[G₀W₀@r²SCAN (with r²SCAN's spin-orbit coupling added)] As₂Te₃O₁₁ [P1̄]: calculated direct bandgap E_g,dir (G0W0 with SOC) = 5.44 eV, calculated minimum direct gap minus fundamental gap from G0W0 with spin-orbit coupling = 0.02 eV
[G₀W₀@r²SCAN (with r²SCAN's spin-orbit coupling added)] Ba₂Zn₂As₂O [P6̄m2]: calculated direct bandgap E_g,dir (G0W0 with SOC) = 1.18 eV, calculated minimum direct gap minus fundamental gap from G0W0 with spin-orbit coupling = 0.00 eV
[G₀W₀@r²SCAN (with r²SCAN's spin-orbit coupling added)] Sn3PF3 [R3c]: calculated direct bandgap E_g,dir (G0W0 with SOC) = 2.30 eV, calculated minimum direct gap minus fundamental gap from G0W0 with spin-orbit coupling = 0.29 eV
[G₀W₀@r²SCAN (with r²SCAN's spin-orbit coupling added)] AuInS₂ [R3̄m]: calculated direct bandgap E_g,dir (G0W0 with SOC) = 2.15 eV, calculated minimum direct gap minus fundamental gap from G0W0 with spin-orbit coupling = 0.09 eV